DFT results

* InGaS2 (space group Pmn21), -1.6% uniaxial strain along [010]: PBEsol (remark: doubtful: it relaxed to a cell whose proportions differ from the given one's by over 8%) volume per atom 21.3 Å³/atom
* NaVCl3 (space group P6_3/mmc): HSE06 (remark: not the ground state) volume per atom 25.0 Å³/atom
* Sr2CdSb2 (space group Cmc2_1): SevenNet-0 (machine-learned potential) volume per atom 34.3 Å³/atom
* ordered Mo0.25W0.75 (space group Immm), biaxial ε_∥ = +1%, (010) plane: HSEsol volume per atom 15.6 Å³/atom